Computed values

formula	symmetry	system	method	remark	isotropic hyperfine parameter a for zirconium-91 [MHz]
monoclinic ZrO2	P2_1/c	point defect Cu(Zr), charge 0, spin 1/2, about C1 symmetry, nucleus: Zr with 7 O at 2.04 to 2.27 Å, 4.74 Å from the atom with the most spin	DD-PBE0 on HSE06 geometries	hardly checked against measurements for such a metal; the isotropic part is numerically unsure by about 3 MHz; the isotropic part lacks core polarization	-2.84